ωB97M-V/SMD//B3LYP-D4 gives the rupture of the Si–N linkage of Si(NH<sub>2</sub>)F<sub>2</sub>-NHSiH<sub>3</sub>, a molecular model of silicon nitride, by HF together with H<sub>3</sub>PO<sub>4</sub> in aqueous medium (3 further explicit waters, etchant at 1 mol/L, its parts already together, associative path) (remark: this method missed its lab check) an E<sub>elec</sub>(RC) rel. to isolated reactants of -30.1 kJ mol⁻¹, a first-intermediate (adduct) electronic energy relative to the free reactants of -111.1 kJ mol⁻¹, an electronic energy of the second transition state relative to the separated reactants (Si-F forms and 2 H transfers) of -78.3 kJ/mol, a ΔE<sub>elec</sub> of INT2 (adduct) vs. separated reactants of -117.8 kJ mol⁻¹, a third transition-state electronic energy for 2 hydrogen transfers, referenced to infinitely separated reactants of -103.7 kJ mol⁻¹ and an electronic energy of INT3 (adduct) relative to the separated reactants of -193.1 kJ mol⁻¹.
ωB97M-V/SMD//B3LYP-D4 gives the aqueous cleavage of the Ge-O bond of Ge(GeH3)3-OH (a cluster model of germanium) by OH⁻ (3 further explicit waters, etchant at 1 mol/L, associative path) (remark: this method missed its lab check) an E<sub>elec</sub>(RC) rel. to isolated reactants of -54.0 kJ mol⁻¹, an electronic energy of the intermediate adduct with respect to the isolated reactants of -36.1 kJ mol⁻¹, an E<sub>elec</sub>(TS2, Ge–O breaking and H transfer) − E<sub>elec</sub>(separated reactants) of -24.3 kJ mol⁻¹ and an electronic energy of the post-reaction complex with respect to the separated reactants of -54.1 kJ mol⁻¹.
ωB97M-V/SMD//B3LYP-D4 predicts that Si-O bond scission in Si(CH<sub>3</sub>)<sub>2</sub>(OH)-OSiH<sub>3</sub> (low-k SiCOH cluster model) by aqueous OH⁻ in the presence of N(CH<sub>3</sub>)<sub>4</sub>⁺ (3 further explicit waters, etchant at 1 mol/L, its parts already together, associative path) (remark: this method missed its lab check) has an E<sub>elec</sub>(RC) rel. to isolated reactants of -74.5 kJ mol⁻¹, an electronic energy ΔE of the first TS (formation of the silicon-oxygen bond) with the isolated reactants as zero of -14.0 kJ mol⁻¹, an electronic energy of the intermediate adduct with respect to the isolated reactants of -37.0 kJ mol⁻¹, a relative electronic energy of TS2 (Si-O scission, separated reactants as zero) of -30.0 kJ mol⁻¹ and an electronic energy of the post-reaction complex with respect to the separated reactants of -77.9 kJ mol⁻¹.
ωB97M-V/SMD//B3LYP-D4 predicts that the aqueous cleavage of the Ti-O bond of Ti(OSiH3)2(OH)-OSiH3 (a cluster model of a silicate of Ti) by HCl (3 further explicit waters, etchant at 1 mol/L, its parts already together, a path on which the metal first binds the new group) (remark: this method missed its lab check; includes the metal's uptake of water; the metal may hold too few waters; forms with a further bridge, which can be much lower, were left out) has an E<sub>elec</sub>(RC) rel. to isolated reactants of -102.5 kJ mol⁻¹, an electronic energy ΔE of the first TS (formation of the titanium-chlorine bond) with the isolated reactants as zero of -47.7 kJ mol⁻¹, an electronic energy of the intermediate (bond intact, new non-water ligand on the metal) relative to separated reactants of -77.9 kJ mol⁻¹, a relative electronic energy of TS2 (Ti-O scission, separated reactants as zero) of -46.6 kJ mol⁻¹ and an electronic energy of the post-reaction complex with respect to the separated reactants of -71.2 kJ mol⁻¹.
ωB97M-V/SMD//B3LYP-D4 gives the aqueous cleavage of the Si-Ge bond of Si(GeH3)(OH)2-GeH3 (a cluster model of SiGe) by OH⁻ (4 further explicit waters, etchant at 1 mol/L, associative path) (remark: this method missed its lab check) an E<sub>elec</sub>(RC) rel. to isolated reactants of -90.1 kJ mol⁻¹, an electronic energy ΔE of the first TS (formation of the silicon-oxygen bond) with the isolated reactants as zero of -36.0 kJ mol⁻¹, a first-intermediate (adduct) electronic energy relative to the free reactants of -73.3 kJ mol⁻¹, a relative electronic energy of TS2 (Si-Ge scission, separated reactants as zero) of -71.7 kJ mol⁻¹, an E<sub>elec</sub> rel. to isolated reactants (2nd intermediate, bond broken, new group on centre) of -113.5 kJ mol⁻¹ and a relative electronic energy of TS3 (H transfer, separated reactants set to zero) of -85.8 kJ mol⁻¹.
ωB97M-V/SMD//B3LYP-D4 gives the aqueous cleavage of the Si-O bond of SiF3-OSi(OH)3 (a cluster model of SiO2) by H3PO4 (6 further explicit waters, etchant at 1 mol/L, associative path) (remark: this method missed its lab check) an E<sub>elec</sub>(RC) rel. to isolated reactants of -56.7 kJ mol⁻¹, a first-intermediate (adduct) electronic energy relative to the free reactants of -72.7 kJ mol⁻¹, an electronic energy of TS2 (Si–O bond formation) relative to separated reactants of -57.7 kJ mol⁻¹, a ΔE<sub>elec</sub> of INT2 (adduct) vs. separated reactants of -86.4 kJ mol⁻¹, a relative electronic energy of TS3 (H transfer, separated reactants set to zero) of -64.1 kJ mol⁻¹ and an electronic energy of INT3 (adduct) relative to the separated reactants of -74.1 kJ mol⁻¹.
ωB97M-V/SMD//B3LYP-D4 predicts that the aqueous cleavage of the In-O bond of In(OH)2(H2O)-OIn(OH)2(H2O) (a cluster model of In2O3) by Cl⁻ (3 further explicit waters, etchant at 1 mol/L, a path on which the metal first binds the new group) (remark: this method missed its lab check; includes the metal's uptake of water; the metal may hold too few waters; forms with a further bridge, which can be much lower, were left out) has an E<sub>elec</sub>(RC) rel. to isolated reactants of -112.3 kJ mol⁻¹, an electronic energy ΔE of the first TS (formation of the indium-chlorine bond) with the isolated reactants as zero of -104.4 kJ mol⁻¹ and a relative electronic energy of TS2 (In-O scission, separated reactants as zero) of -92.4 kJ mol⁻¹.
ωB97M-V/SMD//B3LYP-D4 predicts that the aqueous cleavage of the Si-Sb bond of SiH2(OH)-SbH2 (a cluster model of antimony-doped silicon) by OH⁻ with N(CH3)4⁺ (3 further explicit waters, etchant at 1 mol/L, its parts already together, direct path with no adduct) (remark: this method missed its lab check) has an E<sub>elec</sub>(RC) rel. to isolated reactants of -78.8 kJ mol⁻¹, an electronic energy of the first transition state relative to the separated reactants (Si-O forms, Si-Sb breaks and 2 H transfers) of -20.8 kJ/mol, an E<sub>el</sub>(INT, bond broken, new group on the center) − E<sub>el</sub>(separated reactants) of -114.6 kJ mol⁻¹, a second-step (H transfer) transition-state electronic energy relative to the reactants at infinite separation of -80.2 kJ mol⁻¹ and an electronic energy of the post-reaction complex with respect to the separated reactants of -137.3 kJ mol⁻¹.